{"formula": "ZrTi3O8", "sg": "P1", "xc": "PET-MAD-S 1.6 (machine-learned potential)", "mean atomic volume [Å3/atom]": 10}